Calculations on Sn<sub>2</sub>O<sub>3</sub>H<sub>2</sub> (No. 148) with PET-MAD-S 1.6+D3(BJ) (machine-learned potential) yield a cell volume per atom of 12.9 Å³ per atom.

With r²SCAN, we obtain for Ti<sub>4</sub>Au<sub>3</sub> (No. 139) a density of electronic states g(E) within roughly 0.2 eV on either side of the Fermi level of 0.677 states/eV per atom.